Simulation summary

At the PBEsol on HSE06 geometries level, copper at a substitutional site in Si-I (charge 0, spin 1/2, about Cs symmetry, nucleus: Si with 3 Si at 2.34 to 2.37 Å and 1 Cu at 2.37 Å, with the most spin, mean of 2 alike) (remark: not the lowest state that a search found; not HSE06's ground state; a mean over unlike nuclei or directions; may be spin-contaminated; sensitive to the k-mesh; rough, as it's sensitive to the k-mesh; the isotropic part lacks core polarization) shows a ²⁹Si a_iso of -71.4 MHz and an anisotropic HF interaction constant b for ²⁹Si (defined by A∥ = a + 2b) of -16.6 MHz.
According to transition-state theory on r2SCAN+rVV10 (no better than guessing on published processes), the initial uptake of tricarbonyl(2,3-dimethylbutadiene)ruthenium after the inhibitor pyridine (100 Pa; a layer with a one-molecule gap in each cell wherever it stays) on adsorbate-free TiN(100) versus a-Si₃N₄ with coverages of 4.3 NH₂ nm⁻² and 4.3 NH nm⁻² (precursor supplied at 10 Pa) (remark: this method missed its lab check on sticking probabilities; first steps on ideal surfaces, not a film's selectivity; one patch of a glass that a learned potential made; the limits are for a further step that takes 1 s or no time; the slab has a lower form; this approach missed its lab check on selectivity; uptake on TiN(100) may be too low) has a lower limit of log10(uptake rate on TiN(100) / uptake rate on Si₃N₄) at 150 °C of -5.5, a lower limit of log10(uptake rate on TiN(100) / uptake rate on Si₃N₄) at 250 °C of -7.5, a lower limit of log10(uptake rate on TiN(100) / uptake rate on Si₃N₄) at 350 °C of -8.9, an upper bound on log10(r_TiN(100)/r_Si₃N₄) at 150 °C of -2.6, an upper bound on log10(r_TiN(100)/r_Si₃N₄) at 250 °C of -2.6 and an upper bound on log10(r_TiN(100)/r_Si₃N₄) at 350 °C of -2.5.
According to r2SCAN-D4//rev-vdW-DF2, solid Ba(diglyme)(C2H12B2N)2 (C2H12B2N has SMILES [BH3-][N+]([BH3-])(C)C) (molecular crystal, space group Pnma, 4 formula units per primitive cell, hypothetical packing copied from the Ca analogue) (remark: the same calculation in rev-vdW-DF2 missed its lab check on differences between like compounds) has an electronic energy change on sublimation (no vibrational terms) of 128.9 kJ/mol, a heat of sublimation at 298 K (approximated as static energy − 2RT) of 123.9 kJ/mol and a D4 contribution to ΔE_sub (static) of 69.5 kJ/mol.
According to r2SCAN on r2SCAN+rVV10 geometries, a Cl atom (bonded to Hf of the surface) of the adsorbed product of the step HfCl3* → HfCl2* + Cl* (earlier: HfCl4 dissociates at its bond to Cl) on bare monoclinic HfO2(-111) (coverage 0.76 per nm²) (remark: the product may have lower forms) has a Q_Bader of Cl (ground state) of -0.64 e, a Bader charge on core-ionised Cl, counting the hole's positive charge of 0.08 e and a number of electrons gained by the adsorbate on core-hole formation from Bader analysis, which overestimates the charge transfer of 0.22.
According to r2SCAN+rVV10, polar orthorhombic HfO₂ (space group 29) with cation-site Y at 6.25% and compensating O vacancies on 1.56% of the O sublattice ((111) film, +1% biaxial strain, Hf₃₀Y₂O₆₃ SQS cell, single domain, axis 1 = long axis, axis 3 ∥ P (fluorite reference)) (remark: not checked against measurements) has a C44 of 89 GPa, a C55 of 78 GPa and a C66 of 118 GPa.
At the transition-state theory on optB88-vdW//r2SCAN+rVV10 level, the reaction Mo(NtBu)2(NMe2)2 → Mo(NtBu)2(NMe2)* + NMe2* (Mo(NtBu)2(NMe2)2 = bis(tert-butylimido)bis(dimethylamido)molybdenum) at a full inhibitor layer of trimethoxy(propyl)silane (bound by Si(nPr)(OMe)3 → SiC5H13O2* + CH2O* + ½ H2; 2.0 per nm²) on clean Mo(110) surface (in-plane cell area 1.54 nm², pressure of the gas 10 Pa) (remark: not checked against measurements; the inhibitors move aside, over an unknown barrier; with estimated vibrations) shows an activation energy for reaction out of the adsorbed state from the Arrhenius equation at 250 °C of 2.60 eV, a log10 of the rate constant from the adsorbed state in s⁻¹ at 250 °C of -16.6 and a log10 of the forward turnover frequency in s⁻¹ at 250 °C, neglecting the reverse reaction of -22.1.
At the PBE0-D3(BJ)/SMD//B3LYP-D4 with no outer waters level, the reaction [In(H₂O)₆]³⁺ + C₆H₁₅NO₃ ⇌ [In(C₆H₁₅NO₃)(H₂O)₃]³⁺ + 3 H₂O in aqueous solution (ligand, in any protonation state: triethanolamine) (remark: the same calculation in ωB97M-V/SMD missed its lab check; the method's mean absolute error on like measurements is 8.8 log units) shows a lg K for complex formation at 25 °C of 13.3.
At the rev-vdW-DF2 level, adsorbed CH₃CHC on Ru(101̄5) (remark: this method missed its lab check) shows an E_f (vs. CH₄(g), H₂(g)) of 1.63 eV.
At the rev-vdW-DF2 level, the ring-opening step cyclo[CCHCHCHCH]* → CHCHCHCHC* on Al/Ir-terminated IrAl(110) (remark: not checked against measurements) shows a ΔE_rxn (species adsorbed separately) of 0.24 eV.
At the HSE06 on r2SCAN geometries level, an O atom (bonded to 4 In at 2.14 to 2.35 Å) in amorphous indium gallium oxide with an atomic In:Ga ratio of 3:1 (melt-quench model no. 4, without defects) (remark: such values missed their lab check; a learned potential made the glass) shows a C_Q(¹⁷O) of 3.07 MHz.
At the CCSD(T)//ωB97X-D3(BJ) level, the gas-phase dissociative electron attachment e⁻ + PMe2(NHMe) → PMe(NHMe) + CH3⁻ (remark: not checked against measurements) shows a reaction threshold energy from thermochemistry at 0 K of 2.88 eV.
According to r2SCAN ΔSCF on r2SCAN+rVV10 geometries, an N atom (in C6H17N3Si; bonded to 2 C and Si) of reacted SiH(NMe2)3 (split into C6H18N3Si (on W) and H (on W)) on clean W(110) surface (coverage = 0.88/nm2) (remark: not checked against measurements; other products may be lower; the hole is probably overscreened in this small cell) has a ΔBE(N 1s) vs. N bonded to 2 C and Si in SiH(NMe2)3(g) (adsorbate-free surface work function added) of -0.29 eV and a final-state (screening) part of the N 1s shift (relative to N bonded to 2 C and Si in gaseous SiH(NMe2)3, after adding the adsorbate-free surface's work function) of -1.87 eV.
At the rev-vdW-DF2 level, adsorbed SiClI₂ on silicon-terminated MoSi₂(101̄1) (hexagonal polymorph) (remark: this method missed its lab check; the surface itself rearranges; some starts fell apart, so it may be short-lived) shows a formation energy relative to HCl(g), SiH₄(g), HI(g) and H₂(g) of -3.37 eV.
According to HSE06 on r2SCAN geometries, a Zn atom (bonded to 5 O; 2.30 Å from the defect) at interstitial H (charge -1; as a hydroxyl; nearest metals Zn at 2.3 Å, Ga at 2.3 Å, In at 2.5 Å, Ga at 2.8 Å and In at 2.8 Å) in amorphous InGaZnO4 (cooled at 3 K/ps) (remark: such values missed their lab check; a learned potential made the glass; it may ionize in a larger cell; metals trap two of the electrons, and in HSE06 such forms are almost never as stable as charge +1) has a ⁶⁷Zn quadrupole coupling C_Q (eQV_zz/h) of -27.1 MHz.
At the r2SCAN + spin-orbit coupling level, BaSn3 [P63/mmc] (r2SCAN structure) shows a v_F (Fermi-surface average) of 9.72 ×10⁵ m/s.
According to transition-state theory on r2SCAN+rVV10, the reaction Ti-O + H2 → Ti-H + H-O of one molecule with one Ti-O bond in TiO₂ (amorphous) (for one 1.82 Å Ti–O bond selected for low product energy, attacked Ti coordinated by 5 O, leaving O by 2 Ti, Ti–O–Ti angle 146°) (remark: not checked against measurements; a learned potential made the glass; other bonds change too; reducing the cations instead may be far more favourable; the attacked bond doesn't fully break; no tunnelling or back reaction) has a log10(A/s⁻¹) at 25 °C (ZPE term included in A) of 14.3, a log10(A/s⁻¹) at 400 °C (ZPE term included in A) of 13.6 and a log10(A/s⁻¹) at 900 °C (ZPE term included in A) of 13.3.